## Ga4As3Bi (space group Pmm2, no. 25)
DFT (r2SCAN) results
remark: without LO-TO splitting
highest Γ-point phonon frequency: 262 cm⁻¹